Computed values

With LAK on r²SCAN geometries, we obtain for a Ga atom (bonded to 4 O; 3.66 Å from the defect) at interstitial H (charge +1; as a hydroxyl; nearest metals Zn at 2.3 Å, Ga at 2.3 Å, Zn at 2.4 Å, Ga at 2.6 Å and Ga at 2.6 Å) in amorphous Ga-Zn oxide (Ga:Zn = 1:1) (remark: such values missed their lab check; a learned potential made the glass) a quadrupole coupling C_Q of ⁷¹Ga of -8.8 MHz.
With PBEsol ΔSCF on r²SCAN geometries, we obtain for a Ti-for-Ga substitution neighboring a native O interstitial in β-Ga2O3 (charge +1, on the Ga site with 6 O at 1.94 to 2.07 Å and the O site with 3 Ga at 1.84 to 1.94 Å, atom: O with 1 O at 1.50 Å, 1 Ti at 2.00 Å and 1 Ga at 2.08 Å, part of the defect) (remark: such values missed their lab check; less sure, as charge may have moved towards the hole) a core-level O 1s binding-energy shift (relative to the mean over O's sites in the perfect crystal) of 1.93 eV.
With r²SCAN + T-matrix and Boltzmann transport, we obtain for a La-for-C substitution in 4H-SiC (4H polytype, C site of h type, +2 charge state, 1 unpaired electron, La moved off the substitutional position, 1×10^20 cm⁻³ defects, no phonon–carrier scattering) (remark: this method missed its lab check on dopants that give free carriers; the defect's scattering is probably a little low; leaves out scattering by the defect's spin or reorientation) a mean phonon-defect scattering rate (2 THz) of 4.2 ns⁻¹, a mean phonon-defect scattering rate (3 THz) of 350 ns⁻¹, a mean phonon-defect scattering rate (4 THz) of 320 ns⁻¹, a mean phonon-defect scattering rate (6 THz) of 77 ns⁻¹, a mean phonon-defect scattering rate (8 THz) of 190 ns⁻¹ and a mean phonon-defect scattering rate (12 THz) of 200 ns⁻¹.
With G0W0@ωB97X-D3(BJ)//ωB97X-D3(BJ), we obtain for gaseous Nb(NEt2)2 (name: bis(diethylamido)niobium) (remark: not checked against measurements) a binding energy of occupied level 19 (counted from the highest, with levels of like energy grouped) of 22.7 eV, a binding energy of occupied level 20 (counted from the highest, with levels of like energy grouped) of 24.3 eV, a binding energy of occupied level 21 (counted from the highest, with levels of like energy grouped) of 27.0 eV, a binding energy of occupied level 22 (counted from the highest, with levels of like energy grouped) of 37.3 eV and a binding energy of occupied level 23 (counted from the highest, with levels of like energy grouped) of 38.5 eV.
Calculations on a vacant Si site near the boundary between Si3N4 and a Si(111) substrate (on the Si side, 4.6 Å from interface 1, site with 4 Si nearest neighbors, Fermi level at the Si valence band maximum, Si reservoir) with HISS (remark: one site in one model; a nearby site is lower; a lower state of another sort isn't counted; not converged with the cell's size; not checked against measurements) yield a formation energy (charge -2) of 6.93 eV.
With LDA on r²SCAN+rVV10 geometries, we obtain for the W(110)/w-Al0.67Sc0.33N(0001)/W(110) capacitor in short circuit (8 cation planes thick, ordered alloy with zigzag chains of the rarer cation, bcc W strained to fit the film, abrupt single-domain model, polarized from bottom to top, with one N moved from the film's outermost layer into the electrode at the top interface, one per 83 Å², neutral cell) (remark: not checked against measurements) an energy to move that N into the electrode of 1.83 eV.
Calculations on a Ga-for-In substitution neighboring a Ga-for-In substitution in c-In2O3 (charge +1, spin 1/2, on the In site with 6 O at a mean 2.18 Å and the In site with 6 O at a mean 2.19 Å, about C1 symmetry, nucleus: In with 6 O at 2.12 to 2.31 Å, 2.31 Å from the atom with the most spin) with hybrid DFT (HSE06) (remark: the isotropic part lacks core polarization) yield a principal ¹¹⁵In hyperfine value (smallest in size) of -44.4 MHz, a principal ¹¹⁵In hyperfine value (middle in size) of -46.2 MHz and a principal ¹¹⁵In hyperfine value (largest in size) of -51.9 MHz.
Calculations on the etch step (*O)SiF3 + HF(g) + HF(g) → *OH + HF(g) + SiF4(g) (HF breaking the last Si-O back bond, with a second HF as the proton's relay; once the site has reacted with 2 HF) on amorphous SiO2 with 1.4 free OH per nm² (at the Si that starts bonded to F at 1.56, F at 1.57, F at 1.58 and O at 1.59 Å, whose 1.59 Å bond breaks, 1.45 nm² cell) with r²SCAN+rVV10 (remark: one patch of a glass that a learned potential made; one site of one small amorphous model; the surface is metastable, as it has a lower form) yield a length of the new O-H bond in the product of 0.96 Å.
Calculations on SiF2CH3(ads) on CoSi2(110) with Co/Si termination with RPBE//rev-vdW-DF2 (remark: the same calculation in rev-vdW-DF2 missed its lab check) yield a formation energy (against CH4(g), SiH4(g), HF(g) and H2(g)) of -2.20 eV.
With PBEsol (partly with r²SCAN force constants) + T-matrix and Boltzmann transport, we obtain for W on In's site in ZnInGaO4 (R3m) (ordered model, charge +2, 1 unpaired electron, no free-carrier scattering, 1e20 defects/cm³, averaged over directions) (remark: the same calculation in r2SCAN missed its lab check on dopants that give free carriers; leaves out scattering by the defect's spin or reorientation; the change in the bonds probably reaches beyond the atoms calculated; the real, disordered material conducts heat much less well; sensitive to a small gap between the defect's levels) a lattice thermal conductivity at 300 K (with only the defect's mass change) of 21.1 W/(m K).
With DFT (r2SCAN), we obtain for Mn-on-Si substitution at the tetragonal-MoSi2(110)/α-quartz-SiO2(0001) coincidence interface, O-terminated on the SiO2 side (areal solute density 1/1.59 nm⁻², commensurate 9:7 surface cells, θ = 19°, ε(SiO2) = 4.4%, 4%) (remark: this method missed its lab check; an idealized interface, with no sites tried inside the SiO2; the partner has distorted; the fracture surfaces are metastable; a lower, rearranged form isn't counted; the conductor would break within itself first; the bare oxygen-rich face may have a lower form) a Rice-Wang change in the work of separation per solute atom (negative if embrittling) (solute on the MoSi2 fracture surface) of -0.32 eV and a change in the work of separation per area (solute on the MoSi2 fracture surface) of -0.03 J/m².
Calculations on an ordered monolayer of the phosphonic acid C12H24F3O3P (R-PO(OH)2 → RPO3H* + H*, R = 12,12,12-trifluorododecyl, H* on a surface anion) on bare GaN(10-10) (4.06 molecules per nm², 2 per cell) with rev-vdW-DF2 (remark: not checked against measurements; protons moved, so the layer isn't quite the equation's product) yield a reaction energy per molecule (from the uncoated surface and the gas, negative if favourable) of -5.17 eV and a reaction energy per area (from the uncoated surface and the gas, negative if favourable) of -21.0 eV/nm².
Calculations on CO on C-precovered Mo(110) (11.6 C/nm²) (1.12 nm² of surface per periodic cell) with optB88-vdW//rev-vdW-DF2 (remark: the same calculation in rev-vdW-DF2 missed its lab check on clean surfaces; the surface itself rearranges; the layer rearranges into a lower form than its reference; the search may have missed a lower arrangement of the layer; may include a further rebuilding of the surface) yield an adsorption energy (negative if bound) of -1.76 eV and a change in adsorption energy from the clean surface (positive if weaker) of 0.15 eV.
Calculations on a surface Ru atom (bonded to 9 Ru, and to O of the adsorbate; 1.2 Å below the adsorbate-free surface's top heavy atom) beside intact adsorbed Si(nPr)(OMe)3 on (2×2)-O/Ru(0001) (0.25 ML, hcp hollow) (surface coverage 0.57 nm⁻²) with PBEsol ΔSCF on r²SCAN+rVV10 geometries (remark: its lab check passed, but had no case like this) yield a core-level Ru 3d5/2 binding energy (from the Fermi level, calibrated to one measured line) of 279.68 eV and a core-level Ru 3d5/2 binding-energy shift (relative to the substrate's own line) of -0.31 eV.
With ωB97M-V/C-PCM//B3LYP-D4, we obtain for the aqueous cleavage of the Sc-O bond of Sc(OH)F(H2O)-OSc(OH)2(H2O) (a cluster model of Sc2O3) by HF2⁻ (3 further explicit waters, etchant at 1 mol/L, an alternative to the lowest path found, a path on which the metal first binds the new group) (remark: this method missed its lab check; the metal has fewer neighbors than in many solids, so may react far more easily than its film; the metal may hold too few waters; ωB97M-V's barriers on metals are below measured ones; forms with a further bridge, which can be much lower, were left out) a Gibbs energy barrier at 25 °C (largest rise from the reactants or any minimum reached first) of 62.6 kJ/mol.
Calculations on Ir diffusion by exchange with a vacancy in hexagonal VN (P-6m2) (substituting for N, as a complex with a vacant N site) with DFT (r2SCAN) (remark: not checked against measurements; may not be converged with the cell's size; the host rearranges differently round the pair and the lone vacancy) yield a solute-vacancy binding energy (positive if they attract) of 1.58 eV.